DFT results

Task: estimate the DFT (r2SCAN) result for As_Ga near the pseudomorphic In₀.₅Ga₀.₅As/InP(001) heterointerface (8.1 Å deep in In₀.₅Ga₀.₅As, measured from interface 1, 4-fold coordinated by As) (remark: one site in one model; one charge is only metastable; the same calculation in HSE06 missed its lab check).
Answer: Et − Ev (+2/+1), In₀.₅Ga₀.₅As -0.06 eV and Et − Ev (+1/0), In₀.₅Ga₀.₅As 0.23 eV

Task: estimate the hybrid DFT (HSE06) result for an As vacancy with added 2 H near the interface of Al2O3 on cation-terminated In0.5Ga0.5As(001) (2.0 Å into the In0.5Ga0.5As from interface 1, the upper cation-terminated (001) face of In0.5Ga0.5As against Al2O3) (remark: one site in one model; a metastable level; the passivant doesn't stay bonded at the defect; includes a wider rearrangement of the stack; its depth differs with its charge; this method missed its lab check).
Answer: Et − Ev (+3/+2), In₀.₅Ga₀.₅As 0.38 eV